DFT results

At the r2SCAN level, Rh5Ru2O12(001) surface (P-1, no. 2) shows an adsorption energy of whole CH4 in r2SCAN of -0.17 eV.

According to r2SCAN, Co2GaSb(001) surface (C2/m, no. 12) has an adsorption energy of whole CH4 in r2SCAN of -0.55 eV.

According to r2SCAN, Li3IrPd4Cd4In4(110) surface (P-43m, no. 215) has an adsorption energy of whole CH4 in r2SCAN of -0.06 eV.

According to r2SCAN, Sc9Hf4Al7C16(0001) surface (R3m, no. 160) has an adsorption energy of whole CH4 in r2SCAN of -0.23 eV.

At the r2SCAN level, RhBi4(111) surface (Fddd, no. 70) shows an adsorption energy of whole CH4 in r2SCAN of -0.19 eV.

At the r2SCAN level, strontium monoxide(10-10) surface (P63/mmc, no. 194) shows an adsorption energy of whole CH4 in r2SCAN of -0.19 eV.

According to r2SCAN, the (0001) surface of Eu3Ni7B2 (R-3m) has an adsorption energy of whole CH4 in r2SCAN of -0.14 eV.

At the r2SCAN level, the (041) surface of Rh5Ge3 (Pbam) shows an adsorption energy of whole CH4 in r2SCAN of -0.18 eV.

At the r2SCAN level, the (001) surface of LaB2C2 (P4/mbm) shows an adsorption energy of whole CH4 in r2SCAN of -0.11 eV.

According to r2SCAN, the (110) surface of Zr2Nb3AlGeSi2 (P41) has an adsorption energy of whole CH4 in r2SCAN of -0.31 eV.

At the r2SCAN level, Hf3ZrTi5(10-10) surface (P-62m, no. 189) shows an adsorption energy of whole CH4 in r2SCAN of -0.15 eV.

At the r2SCAN level, LiThCu4(110) surface (Cmmm, no. 65) shows an adsorption energy of whole CH4 in r2SCAN of -0.18 eV.